Calculated properties

[r2SCAN] monoclinic GaAlSe3 in Cc, monoclinic, (100) facet: surface energy = 0.5 J/m²
[PBEsol] rhombohedral CaNbN2 in R-3m, rhombohedral, (10-14) facet: surface energy = 0.9 J/m²
[r2SCAN] tetragonal ScFe4Al8 in I4/mmm, tetragonal, (100) facet: surface energy = 1.7 J/m²
[r2SCAN+rVV10] cubic Cd4TeSe3 in P-43m, cubic, (331) facet: surface energy = 0.5 J/m²
[r2SCAN] rhombohedral MgCdTe2 in R3m, rhombohedral, (01-15) facet (remark: may be polar): surface energy = 0.5 J/m²
[r2SCAN] orthorhombic HfNiGe in Pnma, orthorhombic, (101) facet, treated as non-magnetic: surface energy = 2.0 J/m²
[r2SCAN+rVV10] tetragonal In4GeAs2S in I-4, tetragonal, (103) facet: surface energy = 0.7 J/m²
[r2SCAN+rVV10] tetragonal NbAs in I41md, tetragonal, (112) facet: surface energy = 2.2 J/m²
[r2SCAN] rhombohedral SmGeO in R-3m, rhombohedral, (01-12) facet: surface energy = 1.0 J/m²
[r2SCAN] triclinic BaCaGdBiO6 in P-1, triclinic, (1-12) facet: surface energy = 1.0 J/m²
[r2SCAN] Y2AgS in R-3m, (0001) surface: surface energy = 1.2 J/m²
[r2SCAN] takedaite (Ca3(BO3)2), (10-14) facet: surface energy = 0.8 J/m²
[r2SCAN+rVV10] cubic Y3InN in Pm-3m, cubic, (211) facet: surface energy = 1.6 J/m²
[r2SCAN] tetragonal Sc2Zr3Ge4 in P41212, tetragonal, (001) facet: surface energy = 1.6 J/m²
[r2SCAN] Ir8As23P in Pm, (001) surface (remark: may be polar): surface energy = 1.2 J/m²
[r2SCAN] Fe5Ga3Ge2 in Cmcm, (001) surface: surface energy = 1.5 J/m²
[r2SCAN] cubic Ni2TiO4 in Fd-3m, cubic, (100) facet: surface energy = 1.5 J/m²
[r2SCAN+D4] tetragonal Sb2OSe2 in P4/nmm, tetragonal, (001) facet: surface energy = 0.2 J/m²
[r2SCAN] orthorhombic CoIr in Pmma, orthorhombic, (100) facet: surface energy = 2.3 J/m²
[r2SCAN] cubic Ti2WIn in Fm-3m, cubic, (110) facet: surface energy = 2.0 J/m²
[r2SCAN+rVV10] luzonite-type Ga3AlAs4, (210) facet: surface energy = 1.1 J/m²
[PBEsol] hexagonal Nb5Si3B in P63/mcm, hexagonal, (21-30) facet: surface energy = 2.7 J/m²
[r2SCAN] tetragonal Sc5MgCo4 in P4/mmm, tetragonal, (001) facet: surface energy = 0.9 J/m²
[r2SCAN] BaAg3Te3 in P63/m, (21-31) surface: surface energy = 0.3 J/m²
[r2SCAN] rhombohedral Zr3Al4C6 in R-3m, rhombohedral, (0001) facet: surface energy = 1.2 J/m²
[r2SCAN] monoclinic Pt4AlGe3 in Cm, monoclinic, (110) facet: surface energy = 1.0 J/m²
[r2SCAN] cubic MgCd3S4 in P-43m, cubic, (310) facet (remark: perhaps lowered by a distortion): surface energy = 0.7 J/m²
[r2SCAN] tetragonal CaGeN in P4/nmm, tetragonal, (210) facet: surface energy = 0.7 J/m²
[r2SCAN] Mn7ZnN2 in P4/mmm, (001) surface: surface energy = 1.3 J/m²
[r2SCAN] monoclinic La3Si2O7Cl3 in P21, monoclinic, (011) facet: surface energy = 0.8 J/m²
[r2SCAN] trigonal VCr3Ga2C2 in P3m1, trigonal, (01-11) facet, treated as non-magnetic: surface energy = 2.1 J/m²
[r2SCAN] Fe7Ni in Im-3m, (211) surface: surface energy = 2.6 J/m²